{"formula": "MnNi3Se4", "sg": "P-43m", "case": "S_Se center, on 1 of 16 sublattice sites", "xc": "optB86b-vdW", "remark": "doubtful: it includes the strain energy of another functional's geometry", "substitution energy [eV]": -0.59}
{"formula": "Li2CdSiTe4", "sg": "I-42m", "xc": "DFT-LDA", "volume [Å³ per atom]": 28.8}